Calculated properties

[G0W0@ωB97X-D3(BJ)//ωB97X-D3(BJ)] gaseous CrCp(CO)(NO), name: carbonyl(cyclopentadienyl)(nitrosyl)chromium (remark: not checked against measurements; spin-contaminated): ionisation energy of occupied level 7, counted from the highest, degenerate levels grouped = 9.4 eV, ionisation energy of occupied level 8, counted from the highest, degenerate levels grouped = 10.0 eV, ionisation energy of occupied level 9, counted from the highest, degenerate levels grouped = 13.5 eV, ionisation energy of occupied level 10, counted from the highest, degenerate levels grouped = 13.8 eV, ionisation energy of occupied level 11, counted from the highest, degenerate levels grouped = 14.0 eV, ionisation energy of occupied level 12, counted from the highest, degenerate levels grouped = 14.2 eV
[G0W0@ωB97X-D3(BJ)//ωB97X-D3(BJ)] gaseous CoHF2, name: difluorohydridocobalt (remark: not checked against measurements): ionisation energy of occupied level 7, counted from the highest, degenerate levels grouped = 14.2 eV, ionisation energy of occupied level 8, counted from the highest, degenerate levels grouped = 14.5 eV, ionisation energy of occupied level 9, counted from the highest, degenerate levels grouped = 14.7 eV, ionisation energy of occupied level 10, counted from the highest, degenerate levels grouped = 14.9 eV, ionisation energy of occupied level 11, counted from the highest, degenerate levels grouped = 15.0 eV, ionisation energy of occupied level 12, counted from the highest, degenerate levels grouped = 15.1 eV
[G0W0@ωB97X-D3(BJ)//ωB97X-D3(BJ)] gaseous SiCl3(NEtMe), name: trichloro(ethylmethylamino)silane: ionisation energy of occupied level 7, counted from the highest, degenerate levels grouped = 13.6 eV, ionisation energy of occupied level 8, counted from the highest, degenerate levels grouped = 14.2 eV, ionisation energy of occupied level 9, counted from the highest, degenerate levels grouped = 14.4 eV, ionisation energy of occupied level 10, counted from the highest, degenerate levels grouped = 14.8 eV, ionisation energy of occupied level 11, counted from the highest, degenerate levels grouped = 15.6 eV, ionisation energy of occupied level 12, counted from the highest, degenerate levels grouped = 16.4 eV
[G0W0@ωB97X-D3(BJ)//ωB97X-D3(BJ)] gaseous Ru(allyl)(cod), name: (allyl)(1,5-cyclooctadiene)ruthenium (remark: not checked against measurements): ionisation energy of occupied level 7, counted from the highest, degenerate levels grouped = 8.0 eV, ionisation energy of occupied level 8, counted from the highest, degenerate levels grouped = 8.3 eV, ionisation energy of occupied level 9, counted from the highest, degenerate levels grouped = 9.3 eV, ionisation energy of occupied level 10, counted from the highest, degenerate levels grouped = 9.9 eV, ionisation energy of occupied level 11, counted from the highest, degenerate levels grouped = 11.2 eV, ionisation energy of occupied level 12, counted from the highest, degenerate levels grouped = 12.1 eV